{"formula": "Au3Zn4", "sg": "Immm", "xc": "DFT (r2SCAN)", "absorption cross section per particle volume (C_abs/V) for a small sphere immersed in water, 400 to 700 nm [μm²/μm³]": 15, "absorption cross section per particle volume (C_abs/V) for a small sphere immersed in water, 700 to 1350 nm [μm²/μm³]": 1.6}
{"formula": "LaMg6In4", "sg": "P-6m2, No. 187", "xc": "DFT (r2SCAN)", "absorption cross section per particle volume (C_abs/V) for a small sphere immersed in water, 400 to 700 nm [μm²/μm³]": 11, "absorption cross section per particle volume (C_abs/V) for a small sphere immersed in water, 700 to 1350 nm [μm²/μm³]": 3.1}
{"formula": "Zr5Pb3Te", "sg": "P6_3/mcm, No. 193", "xc": "DFT (r2SCAN)", "absorption cross section per particle volume (C_abs/V) for a small sphere immersed in water, 400 to 700 nm [μm²/μm³]": 12, "absorption cross section per particle volume (C_abs/V) for a small sphere immersed in water, 700 to 1350 nm [μm²/μm³]": 5.4}
{"formula": "Ca2Co5C4", "sg": "Fmmm, No. 69", "xc": "DFT (r2SCAN)", "absorption cross section per particle volume (C_abs/V) for a small sphere immersed in water, 400 to 700 nm [μm²/μm³]": 15, "absorption cross section per particle volume (C_abs/V) for a small sphere immersed in water, 700 to 1350 nm [μm²/μm³]": 5.3}
{"formula": "SrPd12", "sg": "I4/mmm", "xc": "DFT (r2SCAN)", "absorption cross section per particle volume (C_abs/V) for a small sphere immersed in water, 400 to 700 nm [μm²/μm³]": 17, "absorption cross section per particle volume (C_abs/V) for a small sphere immersed in water, 700 to 1350 nm [μm²/μm³]": 4.5}
{"formula": "Ca2Ir2Al3", "sg": "C2/m", "xc": "DFT (r2SCAN)", "absorption cross section per particle volume (C_abs/V) for a small sphere immersed in water, 400 to 700 nm [μm²/μm³]": 21, "absorption cross section per particle volume (C_abs/V) for a small sphere immersed in water, 700 to 1350 nm [μm²/μm³]": 6.4}
{"formula": "Ca2NiRhN2", "sg": "Pmmm", "xc": "DFT (r2SCAN)", "absorption cross section per particle volume (C_abs/V) for a small sphere immersed in water, 400 to 700 nm [μm²/μm³]": 31, "absorption cross section per particle volume (C_abs/V) for a small sphere immersed in water, 700 to 1350 nm [μm²/μm³]": 6.5}
{"formula": "ThCuAsO", "sg": "P4/nmm, No. 129", "xc": "DFT (r2SCAN)", "absorption cross section per particle volume (C_abs/V) for a small sphere immersed in water, 400 to 700 nm [μm²/μm³]": 8.2, "absorption cross section per particle volume (C_abs/V) for a small sphere immersed in water, 700 to 1350 nm [μm²/μm³]": 1.2}
{"formula": "Ni2IrAu", "sg": "P4/mmm", "xc": "DFT (r2SCAN)", "absorption cross section per particle volume (C_abs/V) for a small sphere immersed in water, 400 to 700 nm [μm²/μm³]": 13, "absorption cross section per particle volume (C_abs/V) for a small sphere immersed in water, 700 to 1350 nm [μm²/μm³]": 2.6}
{"formula": "CaBiO3", "sg": "Pnma", "xc": "DFT (r2SCAN)", "absorption cross section per particle volume (C_abs/V) for a small sphere immersed in water, 400 to 700 nm [μm²/μm³]": 13, "absorption cross section per particle volume (C_abs/V) for a small sphere immersed in water, 700 to 1350 nm [μm²/μm³]": 13}
{"formula": "SrIrIn6", "sg": "Pmma, No. 51", "xc": "DFT (r2SCAN)", "absorption cross section per particle volume (C_abs/V) for a small sphere immersed in water, 400 to 700 nm [μm²/μm³]": 15, "absorption cross section per particle volume (C_abs/V) for a small sphere immersed in water, 700 to 1350 nm [μm²/μm³]": 3.9}
{"formula": "Mg3IrAl3Si2", "sg": "P-62m, No. 189", "xc": "DFT (r2SCAN)", "absorption cross section per particle volume (C_abs/V) for a small sphere immersed in water, 400 to 700 nm [μm²/μm³]": 11, "absorption cross section per particle volume (C_abs/V) for a small sphere immersed in water, 700 to 1350 nm [μm²/μm³]": 7.1}